| Crystal | Symmetry | Functional | Remark | Computed band gap [eV] |
|---|---|---|---|---|
| Br4 I3 S1 V3 | Cm | HSE06 | - | 1.41 |
| Li3BN2 | P42/mnm | HSE06 | - | 4.67 |
| Rb4PmAc3O8 | R-3m | HSE06 | 4f levels left out | 4.29 |
| Ba2 Ni1 Np1 S5 | Cmc2$_1$ | r2SCAN+rVV10 | - | 0.61 |